DFT results

1. Ga5AlN4As2 in Cm, P substituting for N (site 2 of 4), 1 in 12: DFT-PBEsol ΔE_sub -0.20 eV
2. hexagonal Hf5MoN6 in P-62m, #189: DFT-PBEsol (remark: without LO-TO splitting) highest optical phonon frequency at Γ 660 cm^-1
3. tetragonal Sr2Pt3NiAl4 in P-4m2, #115, neutral Al-site vacancy (site 2 of 3), supercell size: 30 atoms, reference: pure elements: SevenNet-0 (machine-learned potential) E_form 1.94 eV
4. Hf3Ti2S4Se6 in Cm, sheet, 1 layer: vdW-DF ionization potential 5.59 eV